Computed values

| crystal | symmetry | case | functional | remark | result |
|---|---|---|---|---|---|
| Ba2AlTaO6 (barium aluminum tantalate) | P4/mmm, tetragonal | - | TPSS | doubtful | mh* (harmonic average over directions) 1.401 m₀ |
| In2Al5As5Sb2 | R3m, rhombohedral | biaxial ε∥ = -1%, (0001) plane | PBE | - | mh* (harmonic average over directions) 0.135 m₀; strain energy 2.093 meV atom⁻¹; direction-averaged in-plane stress σip (positive for tension) -1.249 GPa |
| ZnSnO2 | P4mm, tetragonal | - | rev-vdW-DF2 | doubtful | mh* (harmonic average over directions) 0.982 m₀ |
| ordered ZnS0.25Se0.5Te0.25 | Pmm2, orthorhombic | +2% [100] uniaxial strain, lateral dimensions fixed | GLLB-SC | - | mh* (harmonic average over directions) 0.293 m₀ |